We ran LAK on r2SCAN geometries on an O atom (neighbours Ga at 1.78 Å (which has 4 O), Ga at 1.82 Å (4 O); 2.51 Å from the defect) at an O vacancy with two H 3.8 and 4.0 Å away (charge +1; as unbonded H and H on metal; the missing O was bonded to 3 Ga; the metals nearest to the vacant site are Ga at 1.7 Å, Ga at 2.1 Å, Ga at 2.5 Å, Ga at 3.0 Å and Ga at 3.4 Å) in amorphous Ga-Zn oxide (Ga:Zn = 5:1) (remark: a learned potential made the glass; this form is never the stable one in HSE06) and found that its A_iso(¹⁷O) is -14.3 MHz, its oxygen-17 principal hyperfine parameter A of smallest magnitude is -0.7 MHz, its intermediate-magnitude principal component of the oxygen-17 hyperfine interaction is -1.2 MHz and its largest-magnitude principal component of the oxygen-17 hyperfine interaction is -41.1 MHz.
When an O atom (neighbours Ga at 1.85 Å (which has 4 O), Zn at 1.91 Å (3 O), Zn at 1.99 Å (4 O); 3.46 Å from the defect) at an O vacancy holding one H (charge 0; as H on metal; the missing O was bonded to 4 Zn; nearest metals Zn at 1.9 Å, Zn at 1.9 Å, Zn at 2.2 Å, Zn at 2.7 Å and Zn at 2.9 Å) in amorphous ternary oxide containing gallium and zinc in a mole ratio of 1 to 5 is calculated with LAK on r2SCAN geometries (remark: not checked against measurements; a learned potential made the glass; it may ionize in a larger cell; this form is never the stable one in HSE06), the A_iso(¹⁷O) is -84.0 MHz, the oxygen-17 principal hyperfine parameter A of smallest magnitude is -71.0 MHz, the intermediate-magnitude principal component of the oxygen-17 hyperfine interaction is -71.0 MHz and the largest-magnitude principal component of the oxygen-17 hyperfine interaction is -111 MHz.
When an O atom (neighbours Zn at 1.85 Å (which has 3 O), In at 2.10 Å (4 O), Ga at 2.14 Å (5 O), In at 2.19 Å (6 O); 2.54 Å from the defect) at an O vacancy with one H 2.8 Å away (charge 0; as H on metal; the missing O was bonded to 1 Ga and 3 Zn; the metals nearest to the vacant site are Zn at 1.9 Å, In at 2.2 Å, Zn at 2.6 Å, Zn at 2.7 Å and Zn at 3.1 Å) in amorphous InGaZnO4 (cooled at 3 K/ps) is calculated with HSE06 on r2SCAN geometries (remark: not checked against measurements; a learned potential made the glass; it may ionize in a larger cell; this form is never the stable one in HSE06), the A_iso(¹⁷O) is -52.1 MHz, the oxygen-17 principal hyperfine parameter A of smallest magnitude is -43.2 MHz, the intermediate-magnitude principal component of the oxygen-17 hyperfine interaction is -43.5 MHz and the largest-magnitude principal component of the oxygen-17 hyperfine interaction is -69.6 MHz.
When an O atom (neighbours Ga at 1.81 Å (which has 4 O), Ga at 1.87 Å (5 O), Ga at 2.01 Å (5 O); 2.74 Å from the defect) at an O vacancy with one H 2.1 Å away (charge 0; as H on metal; the missing O was bonded to 2 Ga; the metals nearest to the vacant site are Ga at 1.2 Å, Ga at 2.2 Å, Ga at 3.2 Å, Ga at 3.5 Å and Ga at 3.5 Å) in Ga₂O₃ in the amorphous state is calculated with LAK on r2SCAN geometries (remark: not checked against measurements; a learned potential made the glass; this form is never the stable one in HSE06), the A_iso(¹⁷O) is -34.0 MHz, the oxygen-17 principal hyperfine parameter A of smallest magnitude is -27.3 MHz, the intermediate-magnitude principal component of the oxygen-17 hyperfine interaction is -27.8 MHz and the largest-magnitude principal component of the oxygen-17 hyperfine interaction is -47.0 MHz.